Computed values

pristine Rh(111), ordered monolayer of the carboxylic acid C5H10O2 (R-COOH → RCOO* + ½ H2, R = butyl), 4.02 molecules per square nanometre, with 1 in the computational cell | rev-vdW-DF2 | number of tail bonds in the gauche conformation 0 per cell | average number of bonds between adsorbate and surface, Nb 2 per molecule | mean O_ads–Rh_surf bond length 2.09 Å
pristine Ir(111), ordered monolayer of the carboxylic acid C12H25NO2 (R-COOH → RCOO* + ½ H2, R = 11-aminoundecyl), 5.24 molecules per square nanometre, with 1 in the computational cell | rev-vdW-DF2 | number of tail bonds in the gauche conformation 0 per cell | average number of bonds between adsorbate and surface, Nb 2 per molecule | mean O_ads–Ir_surf bond length 2.11 Å
pristine Ag(111), ordered monolayer of the amine C12H27N (R-NH2 → RNH2*, R = dodecyl), 4.63 molecules per square nanometre, with 1 in the computational cell | rev-vdW-DF2 | number of tail bonds in the gauche conformation 0 per cell | average number of bonds between adsorbate and surface, Nb 1 per molecule | distance from the adsorbed molecule's N to the surface Ag it is bonded to 2.52 Å
bare NiAl(110), ordered monolayer of the thiol C10H5F17S (R-SH → RS* + ½ H2, R = 1H,1H,2H,2H-perfluorodecyl), 2.47 molecules per nm², 2 per cell | rev-vdW-DF2 | number of tail bonds in the gauche conformation 0 per cell | average number of bonds between adsorbate and surface, Nb 2.5 per molecule | mean S_ads–Ni_surf bond length 2.30 Å | mean S_ads–Al_surf bond length 2.40 Å
pristine Cu(110), ordered monolayer of the carboxylic acid C11H5F17O2 (R-COOH → RCOO* + ½ H2, R = 1H,1H,2H,2H-perfluorodecyl), 3.72 molecules per square nanometre, with 2 in the computational cell | rev-vdW-DF2 | number of tail bonds in the gauche conformation 0 per cell | average number of bonds between adsorbate and surface, Nb 2.5 per molecule | mean O_ads–Cu_surf bond length 2.02 Å
uncovered (10-10) surface of hexagonal wurtzite-type ZnO, ordered monolayer of the carboxylic acid C12H22O2 (R-COOH → RCOO* + H*, R = undec-10-enyl, H* on a surface anion), 2.98 molecules per square nanometre, with 1 in the computational cell | rev-vdW-DF2 | number of tail bonds in the gauche conformation 0 per cell | average number of bonds between adsorbate and surface, Nb 2 per molecule | mean O_ads–Zn_surf bond length 2.01 Å
bare AlN(10-10), ordered monolayer of the alcohol C18H38O (R-OH → RO* + H*, R = octadecyl, H* on a surface anion), 3.24 molecules per nm², 1 per cell | rev-vdW-DF2 | number of tail bonds in the gauche conformation 0 per cell | average number of bonds between adsorbate and surface, Nb 1 per molecule | distance from the adsorbed molecule's O to the surface Al it is bonded to 1.76 Å